DFT results

Calculations on Mn2CoS2O4 [Cm] with r²SCAN+rVV10 yield a mean distance from O to its 3 nearest neighbours of 1.892 Å and a mean distance from S to its 3 nearest neighbours of 2.312 Å.